Computed values

Within DFT-r2SCAN, an O vacancy whose neighbors include 2 N in place of 2 O, near the interface of a-Al$_2$O$_3$ on a-SiO$_2$ (1.2 Å into the a-Al$_2$O$_3$ from interface 1) (remark: one site in one model; includes a wider rearrangement of the stack; an unsure charge correction; the same calculation in HSE06 missed its lab check) is found to have a (0/-1) charge transition level above the a-Al$_2$O$_3$ VBM of 2.89 eV.